Calculated properties

Q: What does OFR2 give for HfMo2Si3C6 [#156] (remark: doubtful: it includes the strain energy of another functional's geometry)?
A: The ΔE_f is 0.02 eV atom⁻¹.